First-principles data

In2GaAlP2As2 (P1) was studied in GGA-PBE, where its formation enthalpy equals -0.32 eV/atom. α-Bi2Mg3 was studied in GGA-PBEsol, where its formation enthalpy equals -0.25 eV/atom. Measurements on it find a formation enthalpy of -36.5 kcal/mol, or -0.317 eV/atom.